Ba2ZnAs2 [Ibam]
functional: an independent-particle absorption spectrum (r²SCAN, shifted to HSE06's gap)
theoretical maximum solar cell efficiency for a film 50 nm thick: 13.7 %
calculated absorption onset relative to the band gap: 0.22 eV